Computed values

compound  space group  method  result
cubic CABB  -  r²SCAN shifted to the HSE06 gap with spin–orbit coupling  optical absorption coefficient for vertical transitions at a wavelength of 589 nm 0.00 per μm; maximum theoretical PV efficiency for a 0.5-micrometer-thick absorber (direct absorption only) 9.6 %
Y6SnS5  C2/m, monoclinic  r2SCAN  real permittivity ε′ at 633 nm 1.7; imaginary part of the dielectric constant at a wavelength of 633 nm 5.5
η-carbide-type Zr4Pd2O  -  r2SCAN  n(Zr 4d) per atom summed over filled states 2.9; occupied Zr 4d band center relative to the Fermi level -2.22 eV; n(Pd 4d) per atom summed over filled states 9.1; occupied Pd 4d band center relative to the Fermi level -3.94 eV; n(O 2p) per atom summed over filled states 4.9; occupied O 2p band center relative to the Fermi level -7.08 eV
BaBiO(AsO4)  P-1, triclinic  GW (G₀W₀@r²SCAN)  calculated band gap E_g 5.65 eV
In3Ga9Sn2  Immm, orthorhombic  r2SCAN  colour parameter L* 94; redness (a*) 0.00; b* 0.00; colour coordinate C* (CIELAB) 0.00
Yb2SnGe2  P4/mbm  HSE06  calculated band gap E_g 0.00 eV
Rb2NiBr5  I4mm, tetragonal  r²SCAN+U+rVV10 shifted to the HSE06 gap  ordinary refractive index at 589 nm 0.99; RI at 589 nm (along c) 1.58
Rb4NaPa3Se8  R-3m, rhombohedral  r²SCAN+rVV10  energy above the ground-state hull 21 meV per atom; cohesion energy 4.50 eV atom⁻¹; ρ_calc 5.57 g cm⁻³; ΔH_f (incl. SOC) -1.583 eV atom⁻¹
SrCoSn2  Cmcm, orthorhombic  r2SCAN  bandgap calculated with spin–orbit coupling (SOC) 0.00 eV
FeRhIrPd  P4mm, tetragonal  r2SCAN  volume scaling exponent of the magnetic moment 0.78; bulk modulus 232 GPa
RbIrCl6  R-3m, rhombohedral  r²SCAN+rVV10  energy above the ground-state hull 35 meV per atom; cohesion energy 3.09 eV atom⁻¹; ρ_calc 3.91 g cm⁻³; atomisation energy per atom including spin-orbit effects 2.97 eV atom⁻¹
Ca7In2Ga  C2/c, monoclinic  r2SCAN  mean atomic volume 33.2 Å³ per atom